DFT results

Calculations on Cl-for-Al substitution at the coincidence-site-lattice interface of RuAl(110) with O-terminated α-quartz SiO2(0001) (area per solute 1.26 nm², supercell with 10:6 surface cells, rotation angle 0°, in-plane strains in SiO2 of 1.1% and -1%) with DFT-r2SCAN (remark: not checked against measurements; an idealized interface, with no sites tried inside the SiO2; the partner has distorted; may not be fully relaxed; the host has moments that may be an artifact; the interface was relaxed in a higher electronic state; the solute relaxes over 1 Å off that site) yield a segregation energy from a substitutional site in bulk RuAl (negative if bound) (most stable site) of -4.23 eV. Calculations on substitutional Mn on the Al sublattice at the Σ9 (221)/[1-10] STGB in CsCl-type RuAl (areal solute density 1/0.80 nm⁻²) with DFT-PBEsol (remark: not checked against measurements) yield a segregation energy from a substitutional site in bulk RuAl (negative if bound) (most stable site) of 0.07 eV.